- Bi4Sb2Se3 (P-3m1), (0001) surface: r2SCAN+rVV10 surface energy per unit area 0.16 J/m²
- TiSnO4 (Cmmm, #65), (100) facet: r2SCAN surface energy per unit area 1.03 J/m²